First-principles data

Task: estimate the r2SCAN+rVV10 result for Na<sub>3</sub>IF<sub>2</sub> in P-3m1, #164.
Answer: average electron effective mass 0.48 m₀

Q: What does DFT (r2SCAN) give for K<sub>5</sub>H<sub>3</sub>F<sub>2</sub> in C2/m, #12?
A: The average electron effective mass is 0.98 m₀.